At the r²SCAN level, sodium metaphosphate (C2/c) shows a net moment of 0.00 μB per atom. According to r2SCAN+rVV10, Nd2MoO6 (I4_1/acd) (remark: 4f moments left out) has a net moment of 0.00 μB per atom. According to PBE+U linear response, mean field, rubidium iron tetrafluoride (P4/mbm) (transition: Néel) has a mean-field Néel temperature by linear response of 382 K. At the r²SCAN level, ZrIr2Cu (Pmmn) shows a density of 14.62 g/cm³, a cohesive energy of 6.44 eV/atom and a states at Fermi level of 0.745 per eV per atom. According to r²SCAN, Li5CrMn3As4 (Cm) has a largest atomic moment of 3.98 μB and a magnetisation of 0.00 T. According to r²SCAN, Y2UO6 (P-3m1) has an energy of formation of -3.72 eV per atom. According to r²SCAN, KBH4S4 (Cc) has an energy of formation of -0.52 eV per atom. At the GGA-PBE level, V3OsBe3 (P6mm) shows a volume of 11.3 Å³ per atom.